Simulation summary

GLLB-SC gives BeCdO2 [I-42d] (at 6 GPa) a calculated E_g (direct) of 3.191 eV.
rev-vdW-DF2 predicts that Ge3Si6C [R3m] (remark: doubtful: it includes the strain energy of another functional's geometry) has a ΔE_f of 0.24 eV/atom.
HSE06 gives LaZrCo2Sn2 [P-3m1] a ΔE_f of -0.38 eV/atom.
MACE-MPA-0 (machine-learned potential) predicts that Sc2AsSe [R-3m] has a C44 of 63.72 GPa, a polycrystalline Poisson's ratio ν (Hill average) of 0.212, a speed of sound (longitudinal, polycrystalline) of 5.336 km s⁻¹, a v_t (polycrystal) of 3.227 km s⁻¹ and a Debye characteristic temperature from elastic data of 387.0 K.
HSE06 predicts that Ag2ScF5 [Immm] (on the lattice of Ag2AlF5) has a calculated electronic band gap of 3.28 eV.
SCAN+rVV10 gives SrAgLaIn [P4mm] an average volume per atom of 29.7 Å^3/atom.
r2SCAN predicts that Cd4SnSe2Te3 [R3m] (remark: without LO-TO splitting) has a maximum zone-center phonon frequency (no LO-TO splitting) of 154 1/cm.
r2SCAN predicts that BaSrAuAs [F-43m] has a crystal density of 6.931 g cm⁻³, a mean nearest-neighbour (NN) spacing of 3.381 angstrom, a cell parameter a of 7.808 angstrom and a mean bond length between the As site and its 8 nearest neighbours of 3.381 angstrom.